Simulation summary

Q: What does OFR2 give for a Fe-for-Ni substitution (Fe(Ni)) in Ni2Pt3Y in P6/mmm, #191 (1-in-12 replacement)?
A: The N(E) within ~0.4 eV of EF is 0.877 states/eV per atom, the spin polarisation of the electronic states near the Fermi level is -3.36 %, the net magnetic moment of the simulation cell (spin only) is 3.346 μB and the maximum atom-resolved spin moment is 2.994 μB.

Q: What does MS-PBEl give for AlCo2Si2 in P-3m1, #164?
A: The N(E) within ~0.4 eV of EF is 0.326 states/eV per atom.

Task: estimate the HISS result for a Hf-for-Ti substitution (Hf(Ti)) (14-fold site) in AlInCu2Pt2Ti2 in P-4m2, #115 (1-in-8 replacement).
Answer: N(E) within ~0.4 eV of EF 0.242 states/eV per atom

Q: What does PBEsol give for a Cd-for-In substitution (Cd(In)) in In2Ba3As4 in C2/m, #12 (1-in-6 replacement)?
A: The N(E) within ~0.4 eV of EF is 0.304 states/eV per atom.

Task: estimate the r2SCAN+SOC result for HfTaSi in Ima2.
Answer: N(E) within ~0.4 eV of EF 0.486 states/eV per atom

Q: What does HSE06 give for a N-for-C substitution (N(C)) (next to 6 W) in W2NbC3 in P-6m2, #187 (1-in-12 replacement)?
A: The N(E) within ~0.4 eV of EF is 0.239 states/eV per atom.

Q: What does MS1 give for a neutral vacancy on the La sublattice (V(La)) in LaCaBa in P4/nmm, #129 (24 atoms/cell)?
A: The N(E) within ~0.4 eV of EF is 1.396 states/eV per atom.

Q: What does LDA give for a neutral Pt-on-Ni antisite (Pt(Ni)) (site 4 of 4) in Ni9PtMn2 in Cmmm, #65 (24 atoms/cell)?
A: The N(E) within ~0.4 eV of EF is 1.446 states/eV per atom, the spin polarisation of the electronic states near the Fermi level is -5.85 %, the net magnetic moment of the simulation cell (spin only) is 21.17 μB and the maximum atom-resolved spin moment is 3.140 μB.

Task: estimate the r2SCAN+D3(BJ) result for an As-for-Se substitution (As(Se)) (site 4 of 5) in Pt3HfSe5Te3 in P3m1, #156 (1-in-15 replacement).
Answer: N(E) within ~0.4 eV of EF 0.250 states/eV per atom

Q: What does r²SCAN give for a neutral Ge interstitial in Ge6Si5C3 in Cm (28-atom cell)?
A: The N(E) within ~0.4 eV of EF is 0.112 states/eV per atom.

Task: estimate the r2SCAN+SOC result for La2Cu2GeSn in P-6m2, #187.
Answer: N(E) within ~0.4 eV of EF 0.430 states/eV per atom

Q: What does r2SCAN+SOC give for Hg substituting for Au in AuAg3 in I4/mmm (1 in 8)?
A: The N(E) within ~0.4 eV of EF is 0.261 states/eV per atom.

Q: What does vdW-DF2 give for an As-for-Si substitution (As(Si)) (10-fold site) in molybdenum disilicide in Pnma, #62 (1-in-16 replacement)?
A: The N(E) within ~0.4 eV of EF is 0.158 states/eV per atom.

Q: What does r²SCAN give for PdPt5B4 in C2?
A: The N(E) within ~0.4 eV of EF is 0.141 states/eV per atom, the isotropic shear modulus μ (Hill approximation) is 75.83 GPa, the Hill Young's modulus EH is 206.0 GPa, the Pt3B2–Pd3B2 mixing energy (R-3c endmembers as reference) is -12.98 meV atom⁻¹, the Poisson's ratio (Hill) is 0.358 and the aggregate compressional wave velocity VP is 4.746 km/s.

Q: What does HSE12s give for a Br-for-O substitution (Br(O)) in infinite-layer CuSrO2 in P4/mmm, #123 (1-in-16 replacement)?
A: The N(E) within ~0.4 eV of EF is 0.132 states/eV per atom.

Task: estimate the PBEsol result for an Au-for-Pd substitution (Au(Pd)) (site 1 of 3) in Ag4Pd5Pt in P4/mmm, #123 (1-in-20 replacement).
Answer: N(E) within ~0.4 eV of EF 0.820 states/eV per atom

Task: estimate the PBEsol result for a neutral As-on-Ni antisite (As(Ni)) in ZnNiAs in F-43m, #216 (24 atoms/cell).
Answer: N(E) within ~0.4 eV of EF 0.353 states/eV per atom

Q: What does HSE06 give for P substituting for N in Sr3MnN3 in P63/m (1 in 12) (remark: doubtful: the run may have ended in a false, metastable or unconverged electronic or spin state)?
A: The N(E) within ~0.4 eV of EF is 0.123 states/eV per atom and the spin polarisation of the electronic states near the Fermi level is 81.40 %.

Q: What does r2SCAN+rVV10 give for a neutral Ti-on-W antisite (Ti(W)) in NbW2TiSe8 in P-6m2, #187 (36 atoms/cell)?
A: The N(E) within ~0.4 eV of EF is 0.446 states/eV per atom.

Task: estimate the r²SCAN result for a neutral Fe vacancy in LiSr4Fe3O12 in Im-3m (40-atom cell).
Answer: N(E) within ~0.4 eV of EF 0.403 states/eV per atom, spin polarisation of the electronic states near the Fermi level -39.12 %, net magnetic moment of the simulation cell (spin only) 17.87 μB and maximum atom-resolved spin moment 2.623 μB

Q: What does HSE06 give for La2PtNi4Sb3 in C222?
A: The N(E) within ~0.4 eV of EF is 0.458 states/eV per atom.

Task: estimate the r2SCAN+SOC result for a Cd-for-Tl substitution (Cd(Tl)) in TlLi3 in Fm-3m, #225 (1-in-8 replacement).
Answer: N(E) within ~0.4 eV of EF 0.369 states/eV per atom

Task: estimate the r2SCAN+SOC result for a neutral vacancy on the Pd sublattice (V(Pd)) (site 2 of 5) in BiAuPd14 in P4/mmm, #123 (32 atoms/cell).
Answer: N(E) within ~0.4 eV of EF 1.233 states/eV per atom

Task: estimate the mBEEF result for Mn3CrMo2 in R-3m, #166.
Answer: N(E) within ~0.4 eV of EF 1.200 states/eV per atom